At the GGA-PBEsol level, the point defect Sn_Al in wurtzite AlAs (1 in 24) (remark: doubtful) shows a net magnetic moment of the simulation cell (spin only) of 0.214 μ_B and a highest spin magnetic moment among all atomic sites of 0.023 μ_B.
At the r2SCAN+rVV10 level, A15 Nb3Ga (remark: doubtful: it includes the strain energy of another functional's geometry) shows a formation enthalpy of -0.24 eV per atom.
At the RPBE level, the (10-10) surface of PdTe2 in P-3m1 (10.6 Å film) (remark: doubtful: it includes the strain energy of another functional's geometry) shows a surface formation energy of 0.13 J/m^2.
According to rVV10, WMoTe4 in Cm, monoclinic has an avg. interlayer spacing of 7.125 Å.
According to GGA-PBEsol, CoAuIn2 in Cmmm, orthorhombic has a mean density of states in a window of roughly ±0.4 eV centred on EF of 0.683 states/eV per atom and a spin polarisation of the electronic states near the Fermi level of -38.66 %.
At the PET-MAD-S 1.6 (machine-learned potential) level, Ge2Si3C3Sn2 in P3m1, trigonal shows a formation enthalpy of 0.41 eV per atom.
At the GGA-PBEsol level, the point defect Ag_Au in beta-Ti3Au in Pm-3n, cubic (1 in 8) shows a mean density of states in a window of roughly ±0.4 eV centred on EF of 1.109 states/eV per atom.
According to HSE06@PBE, the (001) surface of rutile HfO2 (9.6 Å film) has a calculated bandgap energy of 5.56 eV. Experiment gives bulk HfO2 (phase not stated) a band gap of 5.8 eV (approximate).
According to GLLB-SC, Mg2PCl in P-6m2 (remark: doubtful) has a direction-averaged hole mass mh (harmonic mean) of 0.796 m_e.
At the GGA-PBEsol level, the (010) surface of PtNiSi2 in Pmc2_1, orthorhombic (17.6 Å film) shows a WF of 4.79 eV.
According to GGA-PBE, Co3In2S2 in R-3m (remark: doubtful) has a mean density of states in a window of roughly ±0.4 eV centred on EF of 0.723 states/eV per atom.
At the GGA-PBE level, sphalerite (ZnS) (remark: doubtful: it includes the strain energy of another functional's geometry) shows a formation enthalpy of -0.80 eV per atom. Experimentally, it has a formation enthalpy of -203 kJ/mol (β).
According to HSE, the (11-20) surface of AgCrTe2 in P-3m1, trigonal (6.3 Å film) has a calculated bandgap energy of 0.00 eV.
At the r2SCAN+rVV10 level, a two-dimensional (2D) nanosheet of LiBiCl2Br2 in Cmmm, orthorhombic (2 layers) shows an electron affinity χ of 3.83 eV.
At the r2SCAN+D3(BJ) level, the point defect As_Te (site 1 of 2) in MoSeTe in Pmn2_1, orthorhombic (12.5% As) shows a mean density of states in a window of roughly ±0.4 eV centred on EF of 0.301 states/eV per atom.
According to GGA-PBE, the point defect Al_Pb in PbGe in F-43m, cubic (12.5% Al) has a mean density of states in a window of roughly ±0.4 eV centred on EF of 0.239 states/eV per atom.
At the SevenNet-0 (machine-learned potential) level, Ga3Al2AsSb4 in Imm2, orthorhombic shows a VRH shear modulus G of 18.47 GPa and a VRH-averaged elastic modulus E of 49.02 GPa.
At the MACE-MPA-0 (machine-learned potential) level, a neutral C vacancy in HfNbC2 in R-3m (28-atom cell, from the pure elements) shows a formation energy E_f of 0.81 eV.
At the GGA-PBE level, the (0001) surface of Mn3Sn in P63/mmc (8.5 Å film) shows a mean density of states in a window of roughly ±0.2 eV centred on EF of 1.010 states/eV per atom, a spin polarisation of the electronic states near the Fermi level of -5.46 % and a highest spin magnetic moment among all atomic sites of 2.974 μ_B.
At the vdW-DF-C09 level, Se substituting for I in CaH12O6I2 in P321 (1 in 4) shows a net magnetic moment of the simulation cell (spin only) of 1 μ_B and a highest spin magnetic moment among all atomic sites of 0.647 μ_B.
At the r²SCAN level, the (001) surface of ZrTi4N5 in Immm, orthorhombic (15.2 Å film) shows a mean density of states in a window of roughly ±0.2 eV centred on EF of 0.456 states/eV per atom.
According to PET-OMAD-S (machine-learned potential), MgBe2PN in C2/m, monoclinic has a maximum zone-centre phonon frequency ω_max of the modelled cell of 723.7 cm-1 and an energy relative to the composition-weighted average of MgBe2N2 and MgBe2P2 in their P-3m1 forms of 241.1 meV/atom.
At the PET-OMat-S (machine-learned potential) level, the (111) surface of bcc Nb (4.7 Å film) shows a surface formation energy of 2.39 J/m^2. Experiment gives Nb (Im-3m) a mean surface energy of 2.1 J/m² (high temperature, printed temperature unit doubtful).
At the MACE-MPA-0 (machine-learned potential) level, the point defect V_Ti (q = 0) (next to 2 C and 4 N) in Hf2Ti2CN3 in Pmm2, orthorhombic (32-atom cell, from the pure elements) shows a formation energy E_f of 4.13 eV.